Calculated properties

Formula; Space group; System; Theory; Result
orthorhombic VTa7; Pmmm; -0.8% isotropic strain within the (100) plane; r2SCAN; "maximum first-shell bond length around vanadium 2.834 Å; ε⊥ (normal to the (100) plane) 0.979 %"
orthorhombic GeH2ClI; Pna21; -; HSE06+D3; "D_calc 2.993 g/cc; ⟨dNN⟩ 1.844 Å; a-axis length 9.166 Å; b lattice parameter 4.616 Å; c 24.86 Å; mean distance d_avg of the 2 nearest atoms from the Ge site 1.514 Å"
tetragonal Y2Sr2O5; P4/mmm; -; MS2; calculated smallest direct gap 2.810 eV
YNi4SnAl2; R-3m; -; MACE-MPA-0 (machine-learned potential); enthalpy of formation -0.43 eV atom⁻¹
phenanthrene (C14H10); -; under 6 GPa pressure; r2SCAN+D3(BJ); lowest optical-branch frequency at the BZ center (negative for an imaginary mode) 44.11 cm⁻¹
hexagonal CuFe3; P63/mmc; -; PBEsol; enthalpy of formation 0.16 eV atom⁻¹
monoclinic NiCoCr6Nb2Ta2; P2/m; -; HSE06; enthalpy of formation 0.57 eV atom⁻¹
KCdCrBr6; P312; +1% biaxial strain in the (0001) plane; r2SCAN; atomic volume 32.9 Å^3/atom
orthorhombic RhNb3; Cmcm; -; PBEsol; bulk modulus K 214 GPa
tetragonal Ga2InY2Sb5; I4mm; -; MACE-MPA-0 (machine-learned potential); atomic volume 27.8 Å^3/atom
tetragonal lithium aluminum selenide (LiAlSe2); I-42d; -1.6% uniaxial deformation along [100]; PBEsol; "reciprocal of the direction-averaged inverse hole effective mass 0.546 mₑ; strain energy 0.637 meV/atom; stress along the uniaxial loading direction (positive for tension) -0.490 GPa"
C5H10N2O7P2; P-1; at 4 GPa; r2SCAN0; calculated band gap 7.20 eV
rhombohedral Ga4N3P; R3m; -; GFN1-xTB (tight binding); atomic volume 15.5 Å^3/atom
Ca3Sc2O6; I4/mmm; -; HSE06+BSE; "lowest direct exciton binding energy 0.730 eV; refractive index n at 589 nm with electron-hole interaction 1.985"
MoNi7; Fm-3m; -4.5% biaxial strain in the (001) plane, other dimensions held; PBEsol+DMFT; "largest long-lived d-shell local moment in the paramagnetic state 0.333 μB; largest instantaneous d-electron local moment 1.761 μB; quasiparticle mass enhancement factor m*/mb 1.648"
monoclinic Ga4NP2Sb; Pm; -; PET-MAD-S 1.6 (machine-learned potential); "GH 41.37 GPa; modulus of elasticity (Hill average) 105.5 GPa; Poisson's ratio (Hill) 0.276; empirical-model Hv 6.247 GPa; polycrystalline longitudinal sound velocity 5.159 km/s; polycrystalline shear wave velocity 2.870 km/s"